Crystal; Case; Functional; Remark; Result
Si(110), with one H on each top Si atom; etch step (*Si)(*SiH)2SiF + HF(g) + H2O(g) → (*SiH)2SiF2 + *SiH + H2O(g) (HF breaking the Si-Si back bond, with H2O as the proton's relay), 1.25 nm² cell; HSE06-D3(BJ)//r2SCAN+rVV10; "r2SCAN+rVV10 missed its lab check on barriers; a higher saddle may lie on the way; the saddle covers only part of the step"; "intrinsic activation barrier (referenced to the adsorbed reactants) 1.59 eV; transition-state energy relative to the separated reactants 0.82 eV; reverse activation barrier with respect to the adsorbed final state 1.82 eV"
amorphous SiO2 film surface with an areal OH density of 4.1/nm²; reaction O-H* + ZrCl4 → O-ZrCl3* + HCl, supercell area of 1.45 nm²; HSE06-D3(BJ)//r2SCAN+rVV10; "r2SCAN+rVV10 missed its lab check on barriers; one patch of a glass that a learned potential made; the slab has a lower form"; "ΔE‡ (from the adsorbed state) 0.64 eV; transition-state energy relative to the separated reactants -0.72 eV"
Si0.5Ge0.5(100)-(2×1) slab whose dimer atoms each carry one H; reaction Si-H* + AlMe2(OiPr) → Si-AlMe(OiPr)* + CH4 (ligand exchange on a hydrogen-ended surface), surface supercell of 1.22 nm²; RPBE//r2SCAN+rVV10; "not checked against measurements; one random arrangement of the alloy"; "transition-state energy relative to the adsorbed state 1.03 eV; transition-state energy relative to the separated reactants 1.45 eV; E_b,rev referenced to the adsorbed products 1.58 eV; energetic span δE, max(E_j − E_i) with state j after state i, desorption included 1.45 eV"
β-Si3N4(0001) with 6.0 Cl and 6.0 NH per nm²; reaction Cl* + BuSH → SBu* + HCl (BuSH = butanethiol), 1.50 nm² cell; optB88-vdW//r2SCAN+rVV10; r2SCAN+rVV10 missed its lab check on barriers; "ΔE‡ (from the adsorbed state) 1.82 eV; transition-state energy relative to the separated reactants 1.32 eV"